compound	case	functional	remark	base-10 logarithm of the defect diffusion coefficient (cm²/s) parallel to [0-11] at 300 °C	log10 of the surface mass-transport diffusivity δD (cm³/s) at 100 °C along [0-11]	log10 of the surface mass-transport diffusivity δD (cm³/s) at 300 °C along [0-11]	log10 of the surface mass-transport diffusivity δD (cm³/s) at 400 °C along [0-11]
Cu_ad on fcc Cu(311)	ideal truncation of the bulk crystal	r2SCAN + transition-state theory with r2SCAN vibrations	this method missed its lab check	-5.5	-18.0	-15.3	-14.6